DFT results

| compound | symmetry | functional | longitudinal wave velocity of the polycrystalline aggregate [km/s] | speed of sound (shear waves, polycrystal) [km/s] | Debye temperature from elastic constants [K] |
|---|---|---|---|---|---|
| cubic calcium scandium oxide | Fd-3m, #227 | SevenNet-l3i5+D3(BJ) (machine-learned potential) | 7.370 | 3.557 | 502.3 |
| monoclinic AlGa3P2Sb2 | C2, #5 | PET-OMAD-S+D3(BJ) (machine-learned potential) | 4.903 | 2.750 | 319.6 |